Compound & Case & Method & Remark & Lowest segregation energy relative to the same kind of site in bulk TiSi$_2$ (negative if bound) [eV] \\
\hline
C substituting for Si at the (131) twin boundary in C54 TiSi$_2$ & 1.37 solute atoms per nm², with a the shortest axis and c the longest & RPBE & not checked against measurements & -1.41 \\